Computed values

Q: What does optB88-vdW//rev-vdW-DF2 give for the reaction BH2OC(CF3)(CHC(CF3)(O))* → hfac* + BH2* on Rh(211) (hfac: hexafluoroacetylacetonate) (remark: the same calculation in rev-vdW-DF2 missed its lab check; a lower, chelated state may have been missed)?
A: The E_a from the adsorbed reactant is 1.24 eV.

Q: What does optB88-vdW//rev-vdW-DF2 give for chd* → cyclo[CH2CHCHCHCHCH]* + H* on Ru(0001) at a CO precoverage of 7.9 nm⁻² (1.02 nm² cell, chd: 1,3-cyclohexadiene) (remark: the same calculation in rev-vdW-DF2 missed its lab check on clean surfaces' barriers)?
A: The E_a from the adsorbed reactant is 0.06 eV and the transition-state destabilisation relative to the clean surface, both energies referenced to the gas (positive = less stable) is 0.88 eV.

Task: estimate the rev-vdW-DF2 result for the reaction Ru(acac)2* → Ru(acac)* + acac* on Al/Ru-terminated RuAl(110) (acac: acetylacetonate) (remark: this method missed its lab check; a much lower path may exist; DFT didn't follow the whole path).
Answer: E_a from the adsorbed reactant 1.73 eV

Q: What does rev-vdW-DF2 give for the reaction HCOOH* → CHOH* + O* on Mo(110) precovered with 1.7 (CH3)3CN per nm² (1.75 nm² cell) (remark: this method missed its lab check on clean surfaces' barriers)?
A: The E_a from the adsorbed reactant is 0.41 eV and the reverse reaction barrier with respect to separately adsorbed products is 1.62 eV.

Task: estimate the optB88-vdW//rev-vdW-DF2 result for IrCl(CO)3* → IrCl(CO)2* + CO* on Ir(111) precovered with 7.8 Si atoms/nm² (1.03 nm² cell) (remark: the same calculation in rev-vdW-DF2 missed its lab check on clean surfaces' barriers; a bond is so stretched that an adsorbate may be little more than its pieces; it may split as it lands; the barrier may be far too high, as the path may not begin at the reactant's lowest pose; only an estimate, as no saddle converged).
Answer: E_a from the adsorbed reactant 0.64 eV

Task: estimate the RPBE//rev-vdW-DF2 result for AlH(CH2CHCH2)* → Al(CH2CHCH2)* + H* on the Al-terminated NiAl(100) surface.
Answer: E_a from the adsorbed reactant 0.27 eV

Q: What does rev-vdW-DF2 give for the reaction CH3CNHCH* → CH3CNCH* + H* on Co/Si-terminated CoSi2(110) (remark: this method missed its lab check)?
A: The E_a from the adsorbed reactant is 1.31 eV.

Q: What does r2SCAN+rVV10//rev-vdW-DF2 give for cyclo[CH(SiI2)CHCHCHCH]* → cyclo[CH(SiI)CHCHCHCH]* + I* on the Ni/Si-terminated NiSi(010) surface (axes b < a < c) (remark: the same calculation in rev-vdW-DF2 missed its lab check; a bond is so stretched that an adsorbate may be little more than its pieces)?
A: The E_a from the adsorbed reactant is 0.12 eV.